La3AgO6 (P2/m)
functional: r2SCAN meta-GGA
theoretical minimum vertical band gap: 1.527 eV

Bi2Ti2O7 (bismuth pyrotitanate) (No. 12)
functional: SevenNet-0 (machine-learned potential)
remark: without LO-TO splitting
ω_max(Γ): 771 1/cm